Computed values

beta-trigermanium tetranitride, Ag_Ge, 16.7% Ag-doped by hybrid DFT (HSE06) => calculated width of the largest electronic gap close to E_F 0.942 eV, calculated ε(lowest unoccupied) − ε(highest occupied) 0.000 eV
V-Ru compound V₇Ru₅ in No. 65 by hybrid DFT (HSE06) (remark: doubtful: it includes the strain energy of another functional's geometry) => E_form -0.4 eV atom⁻¹
Rh-Pt compound Rh₈Pt₃ in No. 12, Fe_Rh (site 1 of 4), site fraction 1/24 by hybrid DFT (HSE06) => electronic density of states near the Fermi level (within about 0.4 eV) 0.619 states/eV per atom, spin polarisation of the electronic states near the Fermi level -31.34 %, net spin magnetisation per cell 40.63 Bohr magnetons, maximum local spin moment 3.654 Bohr magnetons
barium titanium tin oxide (Ba₂TiSnO₆) in No. 225 by rigid-ion Morse (force field) => polycrystalline shear modulus in the Voigt-Reuss-Hill approximation 88.36 GPa, modulus of elasticity (Hill average) 223.6 GPa, ν_H 0.265, aggregate compressional wave velocity V_P 6.443 km s⁻¹, transverse wave speed c_T in a polycrystalline solid 3.643 km s⁻¹, Debye characteristic temperature from elastic data 507.9 K
Ba-Mg-Ga compound Ba₂Mg₂Ga in No. 2, Cd_Ga, site fraction 1/6 by r2SCAN+SOC (remark: doubtful: it includes the strain energy of another functional's geometry) => ΔE_sub 0.3 eV
lead cadmium telluride (PbCd₂Te₃) in No. 31, neutral Cd_Te (next to 1 Cd and 3 Pb), 24-atom supercell, referenced to the pure elements by hybrid DFT (HSE06) (remark: doubtful: it includes the strain energy of another functional's geometry) => defect formation energy 1.9 eV
chromium vanadium molybdenum oxide (CrVMoO₇) in No. 2, Ti_Cr, site fraction 1/4 by r2SCAN+rVV10 (remark: doubtful) => calculated width of the largest electronic gap close to E_F 1.357 eV
niobium aluminum carbide (Nb₃AlC) in No. 63, neutral V_Nb (15-fold site), 30-atom supercell, referenced to the pure elements by hybrid DFT (HSE06) (remark: doubtful: it includes the strain energy of another functional's geometry) => defect formation energy 4.2 eV
In5Al3Sb8 in Cm, neutral Sb vacancy (site 6 of 8), 48-atom cell, from the pure elements by hybrid DFT (HSE06) (remark: doubtful: it includes the strain energy of another functional's geometry) => defect formation energy 2.9 eV
Fe-Pt-Au compound Fe₂PtAu, (110)-oriented film, ~8 Å thick by DFT (r2SCAN) => magnetic moment 1.7 μ_B/atom
Bi₂CuO₄ (bismuth cuprate) in No. 130, Sb_Bi, site fraction 1/8 by hybrid DFT (HSE06) (remark: not the ground state) => calculated width of the largest electronic gap close to E_F 2.468 eV, calculated ε(lowest unoccupied) − ε(highest occupied) 2.468 eV, net spin magnetisation per cell 4 Bohr magnetons, maximum local spin moment 0.715 Bohr magnetons; vs lab value: undoped Bi2CuO4 (P4/ncc): band gap = 1.48 eV
hexagonal CoMnGe in No. 194, Ni_Co, site fraction 1/12 by hybrid DFT (HSE06) (remark: doubtful: it includes the strain energy of another functional's geometry) => ΔE_sub -0.7 eV
AgAlSe₂ (silver aluminium diselenide) in No. 166, (112̄0) facet, 3.7 Å thick by MACE-MPA-0 (machine-learned potential) => surface energy γ 0.1 J/m2
calcium gallium oxide (CaGa₄O₇) in No. 15, Zn_Ga (site 2 of 2), site fraction 1/8 by r2SCAN0 => calculated width of the largest electronic gap close to E_F 3.347 eV, calculated ε(lowest unoccupied) − ε(highest occupied) 1.778 eV, net spin magnetisation per cell 1 Bohr magnetons, maximum local spin moment 0.630 Bohr magnetons
USbTe in No. 129, Hf_U, site fraction 1/8 by hybrid DFT (HSE06) => net spin magnetisation per cell 20.42 Bohr magnetons, maximum local spin moment 2.783 Bohr magnetons
ordered In₀.₅Ga₀.₅Sn in No. 123, Zn_In, site fraction 1/8 by hybrid DFT (HSE06) (remark: doubtful: the cells may differ in a second way, such as a distortion that only some of them made, so their differences needn't come from the stated change) => electronic density of states near the Fermi level (within about 0.4 eV) 0.433 states/eV per atom